Simulation summary

compound  symmetry  functional  magnetic moment [μB/atom]
Co₆Pd₂FeNi  #38  BEEF-vdW  1.39